Simulation summary

H/Ru(0001) (1 ML, fcc hollow), surface Ru atom (bonded to 2 H and 9 Ru; level with the adsorbate-free surface's top heavy atom; one of 3 alike) beside reacted NEt3 (turned into C6H16N (with H from the slab, with no bond to the surface)), adsorbate coverage of 0.99 per nm²; r2SCAN+rVV10 (remark: other products may be lower); shortest bond length Ru-H 1.89 Å; longest bond length Ru-H 1.90 Å; shortest bond length Ru-Ru 2.58 Å; longest bond length Ru-Ru 2.72 Å